{"formula": "Au diffusion along the Σ9 (221)[11̄0] STGB in fcc Cu", "xc": "PBEsol", "remark": "the same calculation in r2SCAN missed its lab check", "activation energy Q for diffusion parallel to [114̄], incl. any defect formation [eV]": 1.15}
{"formula": "SiH₄/NiSi₂(111) (Si-terminated)", "xc": "r2SCAN+rVV10//rev-vdW-DF2", "remark": "the same calculation in rev-vdW-DF2 missed its lab check on binding energies", "free energy of adsorption with harmonic vibrational contributions at 200 °C and 10 Pa [eV]": 0.73, "free energy of adsorption with harmonic vibrational contributions at 300 °C and 10 Pa [eV]": 0.92, "free energy of adsorption with harmonic vibrational contributions at 400 °C and 10 Pa [eV]": 1.09}
{"formula": "Ti2Sn3", "sg": "Cmce", "case": "r2SCAN structure, axes a < c < b", "xc": "r2SCAN", "average Fermi velocity [×10⁵ m/s]": 3.48}
{"formula": "gallium mononitride", "case": "H substituting for N, uncharged, H shifted off its lattice site, akin to an interstitial next to a vacancy, 1E20 defects per cm³", "xc": "r2SCAN + T-matrix and Boltzmann transport", "remark": "this method missed its lab check", "in-plane (⊥ c) lattice thermal conductivity at 300 K [W/mK]": 81.4, "phonon thermal conductivity parallel to the c-axis at T = 300 K [W/mK]": 80.7}